Relaxed structures from a DFT study of CH3CHCHC adsorbed on Si-terminated hexagonal MoSi2(10-11)

They can include metastable forms and reference structures, such as a clean host or a free molecule. Learned potentials proposed many of the starting structures, and made any amorphous part.

A slab (C4H5Mo18Si42), relaxed in rev-vdW-DF2 with the first 27 atoms held:
69
Lattice="10.3614 0 0 -1.1248 10.3002 0 0 0 22.5" pbc="T T F"
Si 4.466 0.665 6
Si 9.451 2.389 6.018
Si 7.545 4.098 6
Si 2.169 5.822 6.018
Si 0.262 7.532 6
Si 5.248 9.255 6.018
Si 1.502 1.751 6.596
Si 4.58 5.184 6.596
Si 7.659 8.617 6.596
Si 7.383 1.099 7.139
Mo 5.476 2.832 7.148
Si 0.1 4.532 7.139
Mo 8.555 6.265 7.148
Si 3.179 7.965 7.139
Mo 1.273 9.699 7.148
Mo 9.818 0.487 7.717
Mo 2.536 3.92 7.717
Mo 5.614 7.354 7.717
Si 3.408 1.566 8.296
Mo 8.417 3.292 8.287
Si 6.487 4.999 8.296
Mo 1.134 6.726 8.287
Si -0.796 8.433 8.296
Mo 4.213 10.159 8.287
Si 0.491 2.657 8.839
Si 3.57 6.09 8.839
Si 6.649 9.524 8.839
Si 1.393 0.37 9.352
Si 6.348 2.131 9.406
Si 4.468 3.807 9.386
Si 9.442 5.527 9.418
Si 7.562 7.232 9.363
Si 2.15 8.966 9.426
Si 8.75 1.479 10.075
Si 1.484 4.904 10.075
Si 4.535 8.343 10.097
Mo 2.364 2.543 10.468
Mo 5.423 6.006 10.51
Mo 8.457 9.423 10.544
Si 4.27 0.778 10.631
Si 7.363 4.247 10.604
Si 0.079 7.693 10.56
Mo 6.699 0.2 11.046
Mo 9.8 3.609 11.174
Mo 2.514 7.023 11.188
Mo 5.277 3.024 11.61
Mo 8.365 6.449 11.604
Mo 1.022 9.916 11.59
Si 0.353 1.293 11.73
Si 6.504 8.08 11.774
Si 3.353 4.622 11.854
Si 0.409 5.832 12.23
Si 7.701 2.335 12.266
Si 3.311 9.209 12.33
Si 3.198 1.697 12.836
Si 6.368 5.082 12.815
Si -0.884 8.537 12.781
Si 1.443 3.369 12.851
Si 4.405 6.643 12.861
Si 8.504 0.079 12.962
C 5.822 9.343 12.969
C 4.588 9.156 13.806
C 4.516 7.769 14.448
H 4.412 9.983 14.52
H 2.366 7.749 14.826
H 5.463 7.537 14.968
C 3.312 7.572 15.364
H 3.278 6.555 15.781
H 3.357 8.285 16.204

A slab (C4H5Mo18Si42), relaxed in rev-vdW-DF2 with the first 27 atoms held:
69
Lattice="10.3614 0 0 -1.1248 10.3002 0 0 0 22.5" pbc="T T F"
Si 4.466 0.665 6
Si 9.451 2.389 6.018
Si 7.545 4.098 6
Si 2.169 5.822 6.018
Si 0.262 7.532 6
Si 5.248 9.255 6.018
Si 1.502 1.751 6.596
Si 4.58 5.184 6.596
Si 7.659 8.617 6.596
Si 7.383 1.099 7.139
Mo 5.476 2.832 7.148
Si 0.1 4.532 7.139
Mo 8.555 6.265 7.148
Si 3.179 7.965 7.139
Mo 1.273 9.699 7.148
Mo 9.818 0.487 7.717
Mo 2.536 3.92 7.717
Mo 5.614 7.354 7.717
Si 3.408 1.566 8.296
Mo 8.417 3.292 8.287
Si 6.487 4.999 8.296
Mo 1.134 6.726 8.287
Si -0.796 8.433 8.296
Mo 4.213 10.159 8.287
Si 0.491 2.657 8.839
Si 3.57 6.09 8.839
Si 6.649 9.524 8.839
Si 1.401 0.365 9.373
Si 6.363 2.112 9.412
Si 4.465 3.794 9.378
Si 9.433 5.547 9.432
Si 7.548 7.235 9.386
Si 2.157 8.954 9.415
Si 8.756 1.464 10.019
Si 4.561 8.322 10.043
Si 1.479 4.91 10.071
Si 4.297 0.804 10.502
Mo 5.438 5.97 10.477
Mo 8.509 9.436 10.49
Mo 2.311 2.539 10.588
Si 7.367 4.242 10.624
Si 0.079 7.692 10.587
Mo 9.787 3.623 11.123
Mo 2.51 7.066 11.136
Mo 6.722 0.15 11.151
Mo 5.294 3.032 11.616
Mo 8.355 6.504 11.636
Mo 1.073 9.893 11.627
Si 0.275 1.202 11.758
Si 3.501 4.747 11.839
Si 6.388 8.05 11.807
Si 7.606 2.247 12.222
Si 3.495 9.222 12.206
Si 0.404 5.864 12.272
Si 3.53 1.516 12.712
Si 1.516 3.741 12.767
Si 6.288 5.178 12.839
Si 9.414 8.636 12.833
Si 4.521 6.865 12.875
Si 7.49 10.121 12.852
C 9.346 2.116 12.958
C 9.842 2.996 13.931
H 9.171 3.769 14.331
C 0.868 2.99 14.441
H 1.254 1.963 14.544
H 0.776 4.88 15.52
C 1.131 3.85 15.672
H 2.206 3.898 15.897
H 0.614 3.436 16.552

A slab (C4H5Mo18Si42), relaxed in rev-vdW-DF2 with the first 27 atoms held:
69
Lattice="10.3614 0 0 -1.1248 10.3002 0 0 0 22.5" pbc="T T F"
Si 4.466 0.665 6
Si 9.451 2.389 6.018
Si 7.545 4.098 6
Si 2.169 5.822 6.018
Si 0.262 7.532 6
Si 5.248 9.255 6.018
Si 1.502 1.751 6.596
Si 4.58 5.184 6.596
Si 7.659 8.617 6.596
Si 7.383 1.099 7.139
Mo 5.476 2.832 7.148
Si 0.1 4.532 7.139
Mo 8.555 6.265 7.148
Si 3.179 7.965 7.139
Mo 1.273 9.699 7.148
Mo 9.818 0.487 7.717
Mo 2.536 3.92 7.717
Mo 5.614 7.354 7.717
Si 3.408 1.566 8.296
Mo 8.417 3.292 8.287
Si 6.487 4.999 8.296
Mo 1.134 6.726 8.287
Si -0.796 8.433 8.296
Mo 4.213 10.159 8.287
Si 0.491 2.657 8.839
Si 3.57 6.09 8.839
Si 6.649 9.524 8.839
Si 1.389 0.374 9.383
Si 6.362 2.094 9.418
Si 4.482 3.799 9.364
Si 9.433 5.53 9.428
Si 7.551 7.237 9.352
Si 2.145 9 9.405
Si 8.768 1.472 10.078
Si 1.456 4.908 10.102
Si 4.545 8.347 10.073
Mo 2.342 2.57 10.505
Mo 5.378 5.99 10.544
Mo 8.521 9.411 10.466
Si 4.282 0.818 10.611
Si 7.364 4.259 10.562
Si 0.066 7.645 10.629
Mo 2.495 7.069 11.045
Mo 6.721 0.177 11.171
Mo 9.803 3.586 11.2
Mo 5.284 3.017 11.606
Mo 8.303 6.485 11.592
Mo 1.074 9.889 11.605
Si 6.506 8.159 11.729
Si 0.29 1.196 11.848
Si 3.422 4.646 11.779
Si 7.69 2.396 12.234
Si 0.234 5.779 12.328
Si 3.496 9.207 12.262
Si 3.256 1.657 12.829
Si 6.401 5.099 12.781
Si 9.363 8.571 12.833
Si 7.598 10.233 12.843
Si 1.336 3.208 12.906
C 2.748 5.918 12.971
Si 4.305 6.951 12.955
C 1.505 5.749 13.8
C 1.42 4.372 14.469
H 1.336 6.591 14.498
H 0.425 4.248 14.939
H 3.524 4.178 15.017
C 2.529 4.094 15.478
H 2.438 3.084 15.905
H 2.478 4.823 16.305

A slab (C4H5Mo18Si42), relaxed in rev-vdW-DF2 with the first 27 atoms held:
69
Lattice="10.3614 0 0 -1.1248 10.3002 0 0 0 22.5" pbc="T T F"
Si 4.466 0.665 6
Si 9.451 2.389 6.018
Si 7.545 4.098 6
Si 2.169 5.822 6.018
Si 0.262 7.532 6
Si 5.248 9.255 6.018
Si 1.502 1.751 6.596
Si 4.58 5.184 6.596
Si 7.659 8.617 6.596
Si 7.383 1.099 7.139
Mo 5.476 2.832 7.148
Si 0.1 4.532 7.139
Mo 8.555 6.265 7.148
Si 3.179 7.965 7.139
Mo 1.273 9.699 7.148
Mo 9.818 0.487 7.717
Mo 2.536 3.92 7.717
Mo 5.614 7.354 7.717
Si 3.408 1.566 8.296
Mo 8.417 3.292 8.287
Si 6.487 4.999 8.296
Mo 1.134 6.726 8.287
Si -0.796 8.433 8.296
Mo 4.213 10.159 8.287
Si 0.491 2.657 8.839
Si 3.57 6.09 8.839
Si 6.649 9.524 8.839
Si 1.401 0.365 9.373
Si 6.363 2.111 9.412
Si 4.465 3.794 9.379
Si 9.434 5.547 9.432
Si 7.548 7.235 9.386
Si 2.157 8.955 9.415
Si 8.756 1.464 10.019
Si 4.561 8.322 10.043
Si 1.48 4.909 10.071
Si 4.298 0.804 10.503
Mo 5.438 5.97 10.477
Mo 8.509 9.436 10.49
Mo 2.312 2.539 10.587
Si 7.367 4.242 10.624
Si 0.079 7.692 10.587
Mo 9.788 3.623 11.123
Mo 2.51 7.066 11.136
Mo 6.722 0.149 11.152
Mo 5.295 3.033 11.617
Mo 8.355 6.504 11.636
Mo 1.073 9.893 11.627
Si 0.275 1.202 11.758
Si 3.501 4.747 11.841
Si 6.388 8.05 11.807
Si 7.607 2.248 12.223
Si 3.496 9.222 12.206
Si 0.404 5.865 12.272
Si 3.528 1.518 12.712
Si 1.517 3.741 12.764
Si 6.287 5.178 12.839
Si 9.413 8.637 12.833
Si 4.521 6.865 12.875
Si 7.49 10.122 12.854
C 9.346 2.114 12.959
C 9.845 2.994 13.932
H 9.175 3.767 14.334
C 0.871 2.989 14.439
H 1.259 1.962 14.542
H 0.772 4.877 15.518
C 1.135 3.849 15.669
H 2.21 3.904 15.89
H 0.623 3.433 16.551
